Computed values

Formula  System  Functional  Remark  Cl–B bond length [Å]  Perpendicular height above the outermost heavy atom of the adsorbate-free substrate [Å]
HfO<sub>2</sub>(001) (monoclinic, clean surface)  Cl atom (bonded to B) of intact adsorbed BCl3, 0.95 nm⁻² coverage  r2SCAN+rVV10  the surface is metastable, as it has a lower form; at best metastable, as a reacted form is lower; a bond of the surface opens  1.78  2.7